Computed values

At the HSEsol level, trigonal BaMg$_2$P$_2$ in #164 shows a calculated least direct gap of 2.43 eV, a density of 3.36 g/cm³ and an energy above competing phases of -120 meV/atom.

According to DFT-r2SCAN, TlCuHg2Te4 in I-4 has a volume of 33.4 Å³/atom.

At the DFT-r2SCAN level, orthorhombic UVB$_4$ in #65 shows a volume of 10.1 Å³/atom.

At the DFT-PBE level, Tl2WO4 in C2/m shows a net magnetic moment of 0.00 μB/atom.

According to r2SCAN+U, trigonal Ca$_7$Fe$_2$O$_{10}$ in #164 has a formation energy of -2.86 eV/atom.

According to DFT-HSE06, orthorhombic CaY$_2$S$_4$ in #62 has a net magnetic moment of 0.00 μB/atom.

According to DFT-r2SCAN, FeScTiS4 in Imma has a density of 3.36 g/cm³, an energy above competing phases of 39 meV/atom, a cohesive energy of 5.09 eV/atom and a states at Fermi level of 0.25 per eV per atom.

At the DFT-r2SCAN level, orthorhombic CoBeP in #62 shows a formation energy of -0.10 eV/atom.

According to r2SCANh, CaTa2O6 in R3 has a net magnetic moment of 0.00 μB/atom.

At the PBEsol+DMFT at 600 K with a fixed double counting level, monoclinic CoPd$_2$Se$_4$ in #12 (double counting: fixed, kelvin: 600) shows a magnetic ions' share of the states at the poorer edge of the gap by DMFT, taken as 0 if there is no gap or a wide band sets it of 0.0 %.

According to GLLB-SC, monoclinic Na$_3$BiZn$_2$O$_6$ in #12 has a calculated excess of the least direct gap over the band gap in GLLB-SC of 0.07 eV.

According to r2SCAN+rVV10, tetragonal BiTh$_2$O$_5$I in #129 has a calculated least direct gap of 2.38 eV.

At the DFT-r2SCAN level, tetragonal La$_2$Mn$_2$GaGe$_3$ in #119 shows a net magnetic moment of 0.01 μB/atom.

According to DFT-r2SCAN, monoclinic Ge$_2$(CN$_2$)N$_2$ in #7 has a calculated band gap of 3.88 eV.

According to DFT-r2SCAN, Li3SnBi2 in I41/amd has a net magnetic moment of 0.00 μB/atom.

At the r2SCAN+rVV10 level, Sr2SbI in P63/mmc shows a density of 4.44 g/cm³, an energy above competing phases of 21 meV/atom and a cohesive energy of 3.60 eV/atom.

At the r2SCAN+rVV10 level, cubic ZnNb$_2$S$_4$ in #227 (spin-unpolarized) shows a volume of 18.6 Å³/atom.

According to optB86b-vdW, cubic SiF$_4$ in #217 has a net magnetic moment of 0.00 μB/atom.

At the r2SCAN+D4 level, triclinic As$_3$PTeS$_4$ in #2 shows a density of 3.51 g/cm³.

At the r2SCAN+rVV10 level, tetragonal KSnI$_3$ in #127 shows a volume of 44.0 Å³/atom.

According to DFT-r2SCAN, Pb4CuO5 in P422 has a formation energy of -1.03 eV/atom.

According to r2SCAN+rVV10, beta-PbO has a shear modulus of 15 GPa and a Young's modulus of 38 GPa.

At the r2SCAN+rVV10 level, tetragonal K₂LiAsS₄ in I4̄2m, no. 121 shows a formation energy of -1.02 eV/atom.

According to HSEsol, triclinic Na$_2$Al$_3$AsTe$_4$ in #1 has a calculated band gap of 2.54 eV.

According to DFT-HSE06, rhombohedral MnRuO$_3$ in #148 has a volume of 11.0 Å³/atom.

At the DFT-r2SCAN level, LaCrN3 in C2/c shows a net magnetic moment of 0.00 μB/atom.

At the r2SCAN+U, with Eu³⁺ and U = 5 eV level, orthorhombic Eu(OH)$_3$ in #31 (U: 5, valence: 3) shows a band gap with the 4f electrons by r2SCAN+U of 2.48 eV.

At the DFT-r2SCAN level, tetragonal La$_2$Mn$_4$Si$_3$H$_2$ in #139 shows a volume of 17.1 Å³/atom.

At the DFT-HSE06 level, KBr2 in I4/mmm shows a calculated band gap of 2.60 eV.

At the r2SCAN+rVV10 level, SrNd2Se4 in I-42d shows a bulk modulus of 64 GPa.

At the DFT-r2SCAN level, TlCuSe in P4/nmm shows a density of 8.27 g/cm³, an energy above competing phases of 28 meV/atom and a cohesive energy of 3.13 eV/atom.

According to DFT-PBE, tetragonal Ni$_9$Ga in #83 has a bulk modulus of 191 GPa.